Calculated properties

[PBEsol] SnGe3 (Fmm2), neutral Sn vacancy, 32-atom cell: DOS near EF (about ±0.4 eV) = 0.258 states/eV per atom